crystal & system & method & bond length d(O-H) [Å] & bond length d(O-Si) [Å] & bond length between surface O and adsorbate Al [Å] & donated H-bond length (H···O) [Å] \\
\hline
α-cristobalite SiO2(101) surface with 4.9 single silanol groups per nm² & surface O atom (bonded to H and Si, and to Al of the adsorbate; donating an H bond to O; level with the adsorbate-free surface's top heavy atom) beside intact adsorbed AlEt3, adsorbate coverage of 0.61 per nm² & r2SCAN+rVV10 & 0.97 & 1.66 & 2.00 & 2.17 \\